With HISS, we obtain for H_i near the a-SiO2/a-InGaZnO4 interface (depth of 0.9 Å in amorphous InGaZnO4 from interface 1, 1 O neighbor(s) in charge state +1, 2 Ga neighbor(s) in charge state -1, E_F = E_VBM of a-InGaZnO4, referenced to molecular H2) (remark: one site in one model; not checked against measurements) a formation energy (charge +1) of -4.00 eV, a formation energy (charge 0) of 2.57 eV and a formation energy (charge -1) of 4.85 eV. Calculations on the aqueous cleavage of the B-N bond of B(OH)2-NHB(NH2)2 (a cluster model of boron nitride) by water (helped by H3PO4) (3 further explicit waters, etchant at 1 mol/L, an alternative to the lowest path found, associative path) with PBE0-D3(BJ)/SMD//B3LYP-D4 (remark: this method missed its lab check) yield a Gibbs energy barrier at 25 °C (largest rise from the reactants or any minimum reached first) of 48.7 kJ/mol.